Simulation summary

Q: What does HSEsol give for Ba₁₆CuAl₆TaSb₈S₄₀ in Cm?
A: The theoretical band gap including spin-orbit coupling is 1.62 eV and the decomposition energy ΔE_d (compound minus competing phases) is 19 meV atom⁻¹.

Task: estimate the HSE06 result for Ca₁₁PbO₁₂ in P3̄m1.
Answer: theoretical band gap including spin-orbit coupling 2.75 eV, crystal density 4.10 g/cm^3 and decomposition energy ΔE_d (compound minus competing phases) 36 meV atom⁻¹